LAK gives SrTiPt2Ga (I-4m2) (-1.5% biaxial strain in the (001) plane, other dimensions held) a DOS within ~0.2 eV of E<sub>F</sub> of 0.881 states/eV per atom, an energy difference ΔE with respect to the unstrained lattice of 6.895 meV/atom and a mean in-plane stress σ<sub>∥</sub> (positive = tensile) of -3.547 GPa.
HSE06+D3(BJ) gives Nb2O2IBr3 (P1) (+3% uniaxial strain along [010]) an atomic volume of 23.2 A^3/atom.
r²SCAN predicts that HfZrAl (P6<sub>3</sub>/mmc, #194) has a DOS within ~0.2 eV of E<sub>F</sub> of 0.838 states/eV per atom, an unscreened plasma energy averaged over polarisation directions of 4.011 eV, a ħω_p,ab of 3.521 eV, a bare c-axis plasma frequency ω<sub>p</sub>,c of 4.844 eV, a ρ × λ (directional average) of 12.00 10⁻¹⁶ Ω m² and a ρ<sub>0λ</sub> within the basal plane of 14.76 10⁻¹⁶ Ω m².
r²SCAN predicts that Sr<sub>2</sub>Pt<sub>2</sub>InSi (P4mm, #99) has a DOS within ~0.2 eV of E<sub>F</sub> of 0.638 states/eV per atom, an unscreened plasma energy averaged over polarisation directions of 4.247 eV, a ħω_p,ab of 4.772 eV, a bare c-axis plasma frequency ω<sub>p</sub>,c of 2.926 eV, a ρ × λ (directional average) of 15.07 10⁻¹⁶ Ω m² and a ρ<sub>0λ</sub> within the basal plane of 12.12 10⁻¹⁶ Ω m².
PET-MAD-S 1.6 (machine-learned potential) predicts that SnSi<sub>6</sub>C (P3m1, #156) (under 10 GPa) has an atomic volume of 17.4 A^3/atom.
r²SCAN gives Ag2CdZn3Al2S8 (P1) a highest Gamma-point phonon wavenumber of the calculated cell of 449.3 cm^-1.
HSE06 predicts that KSbO<sub>2</sub> (C2/c, #15) (remark: doubtful: two programs disagree under PBEsol) has a unit-cell parameter b of 8.638 Å.
r2SCAN+SOC gives Ag<sub>2</sub>TiCl<sub>6</sub> (R-3, #148) an atomic volume of 23.6 A^3/atom.
LDA+SOC predicts that PoO<sub>2</sub> (Fm-3m, #225) (biaxially strained by +3% in the (001) plane) (remark: without LO-TO splitting) has a highest phonon wavenumber at q = 0 (without LO–TO splitting) of 457 cm^-1.
r²SCAN predicts that BaIrAs<sub>2</sub> (R-3m, #166) has an intrinsic resistivity at 300 K of 44.9 μΩ-cm.
r²SCAN gives TaTi<sub>3</sub>CN<sub>3</sub> (P-6m2, #187) (remark: doubtful) a DOS within ~0.2 eV of E<sub>F</sub> of 0.468 states/eV per atom.
r2SCAN+D3(BJ) predicts that YLu<sub>2</sub>F<sub>3</sub>Br<sub>6</sub> (C2/m, #12) (remark: without LO-TO splitting) has a highest phonon wavenumber at q = 0 (without LO–TO splitting) of 522 cm^-1.